rhombohedral H4GeNCl3 in R3, at 2 GPa by rVV10 => lowest zone-centre optic mode frequency (negative when imaginary) 59.00 cm⁻¹
HfPtAu2 in P4/mmm by r²SCAN => crystallographic density D_x 18.01 g/cm^3, average nearest-neighbour interatomic distance 2.822 Å, lattice parameter along the a axis 3.991 Å, unit cell dimension c 4.444 Å, average Au-site bond length (12 nearest neighbors) 2.932 Å
tetragonal intermetallic Sc3MgAg2 in P4/mmm by HSE06 => computed bandgap 0.00 eV
tetragonal gallium telluride Ga2Te3 in I4_1md, (001) biaxial strain, ε_∥ = +1.5%, ε_⊥ = 0 by PBEsol (remark: doubtful) => average high-frequency dielectric constant 8.071, polarization-averaged long-wavelength refractive index 2.841
cubic WCaRaBaO6 in F-43m by r²SCAN (remark: doubtful) => hole eff. mass (directional harmonic avg.) 2.105 m_e
Bi2SiO5 in Cmc21, -2% uniaxial strain along [100] by PBEsol => cell volume per atom 13.7 Å³ per atom
tetragonal intermetallic Hf3TaV2 in P4mm by r²SCAN => cell volume per atom 18.6 Å³ per atom
tetragonal potassium gold selenide KAuSe2 in P4/mbm, ε_biax = -1% in the (100) plane by HSE06 => computed bandgap 1.76 eV
β-cristobalite SiO2 in I-42d, applied [110]–[001] shear of +1.5% by Tersoff (force field) => lowest zone-centre optic mode frequency (negative when imaginary) 139.2 cm⁻¹
rhombohedral aluminum selenide AlSe in R-3m, constrained to the AlTe lattice by rev-vdW-DF2 (remark: without LO-TO splitting) => highest Γ-point phonon frequency 412 cm⁻¹
cubic intermetallic VCr2 in Fd-3m by MACE-MPA-0 (machine-learned potential) (remark: without LO-TO splitting) => highest Γ-point phonon frequency 311 cm⁻¹
Sn2Ge3C5Si2 in P1 by SevenNet-0 (machine-learned potential) => cell volume per atom 14.4 Å³ per atom
tetragonal intermetallic CaZrPd2 in P4/mmm by PBEsol => shear modulus (VRH average) 32.77 GPa, modulus of elasticity (Hill average) 87.14 GPa, elastic stiffness c11 130.4 GPa, elastic stiffness c12 80.45 GPa, elastic stiffness c13 54.62 GPa, elastic stiffness c33 130.4 GPa
Au4Ag2ZnCd in I4/mmm by AM05 => DOS within ~0.4 eV of E_F 0.280 states/eV per atom
V3In in Pm-3n by AM05 => DOS within ~0.2 eV of E_F 1.948 states/eV per atom
orthorhombic tantalum germanide TaGe2 in Fddd by optB88-vdW => DOS within ~0.2 eV of E_F 0.378 states/eV per atom